Calculated properties

| crystal | case | method | remark | oxygen-17 quadrupolar coupling C_Q [MHz] |
|---|---|---|---|---|
| a-InGaZnO₄ at a low density of 5.53 g/cm³ | O atom (bonded to 3 Ga; 3.78 Å from the defect) at interstitial H (charge +1; as a hydroxyl; nearest metals Ga at 2.4 Å, In at 2.7 Å, Ga at 2.8 Å, Zn at 2.9 Å and In at 3.5 Å) | HSE06 on r2SCAN geometries | such values missed their lab check; a learned potential made the glass | 4.81 |